First-principles data

HSE06 ΔSCF on r2SCAN+rVV10 geometries predicts that a surface Al atom (bonded to 2 F and 2 O, and to C of the adsorbate; 1.0 Å below the adsorbate-free surface's top heavy atom) beside intact adsorbed InMe3 on a-Al$_{2}$O$_{3}$ (7.2 F/nm²) (coverage 0.90 per nm²) (remark: its lab check passed, but had no case like this; one small patch, and a learned potential made the glass; the surface is metastable, as it has a lower form; at best metastable, as a reacted form is lower; a bond of the surface opens) has an Al 2p3/2 binding energy shift relative to the substrate peak of -0.18 eV.